[B3LYP] CuAlSiSe4 (I-4), +3% biaxial strain in the (001) plane: calculated smallest direct gap = 2.986 eV
[PET-MAD-S 1.6 (machine-learned potential)] ordered Ga0.5Al0.5N (R3m, rhombohedral): V/N = 11 Å³ per atom
[LDA] HfZr2VTe8 (P3m1, trigonal): average DOS within approximately ±0.4 eV of the Fermi level = 0.469 states/eV per atom, spin polarisation in the vicinity of the Fermi level = 33.60 %, maximum local spin moment = 1.514 μ_B
[PBEsol] In2B3N5 (R3m, rhombohedral): V/N = 9 Å³ per atom
[PBE] Fe3In (Pm-3m), on the lattice of Pt3In (remark: without LO-TO splitting): highest phonon wavenumber at q = 0 (without LO–TO splitting) = 172 cm⁻¹
[PET-OMat-S (machine-learned potential)] Mo3Si3C5 (Cm, monoclinic) (remark: without LO-TO splitting): highest phonon wavenumber at q = 0 (without LO–TO splitting) = 826 cm⁻¹
[r2SCAN+SOC] sodium orthovanadate (I-42m, tetragonal), with the lattice vectors of Ag3VO4: calculated smallest direct gap = 4.505 eV
[PBEsol] YSc2In2N5 (Immm): me* = 0.32 mₑ